Simulation summary

Compound, Symmetry, Case, Method, Remark, Result
Si4C3Ge, "P-43m, #215", -, PBE, doubtful, density of states within about 0.2 eV of the Fermi energy 0.116 states/eV per atom
fluorite-type PtAl2, -, -1% biaxial strain in the (001) plane, r2SCAN, -, density of states within about 0.2 eV of the Fermi energy 0.378 states/eV per atom; ⟨vF⟩ 10.32 10⁵ m/s